Simulation summary

tetragonal Ag₄HfSc (P4/mmm) / DFT-PBEsol (remark: without LO-TO splitting) / ω_max(Γ): 225 cm⁻¹
trigonal RhKTe₂ (P-3m1) / DFT-PBEsol / E_form: -0.6 eV atom⁻¹